[GGA-PBEsol] SrMg2In3Pd2 (Cm): calculated band gap = 0.00 eV